First-principles data

crystal & symmetry & case & theory & result \\
\hline
AgAl$_{6}$Ba & P4/mmm & - & r²SCAN & volume 22 Å³/atom \\
Y3Pd2In3 & P-62m & -0.8% biaxial strain in the (0001) plane & HSE & density of states within about 0.2 eV of the Fermi level 0.493 states/eV per atom; energy relative to the unstrained cell 0.979 meV/atom; mean in-plane stress, positive in tension -1.050 GPa \\
Al$_{2}$GeMgO$_{6}$ & P$\bar{3}$m1 & (0001)-plane biaxial strain: -2.4% & r2SCAN+D3(BJ) & calculated band gap 1.0 eV \\
beta-O & R-3m & - & PBEsol+SOC & largest spin moment on one atom 0.805 μB; largest orbital moment on one atom, in size 0.000 μB \\